{"formula": "Li2AgCaF8", "sg": "C2/m", "xc": "r2SCAN", "dNN(Li–F) [angstrom]": 1.88, "dNN(Ag–F) [angstrom]": 1.89, "dNN(Ca–F) [angstrom]": 2.18}
{"formula": "LaMgMnSnO6", "sg": "Pc", "xc": "r2SCAN+U", "dNN(Mn–O) [angstrom]": 1.88, "dNN(Sn–O) [angstrom]": 2.03, "dNN(Mg–O) [angstrom]": 2.08, "dNN(La–O) [angstrom]": 2.31}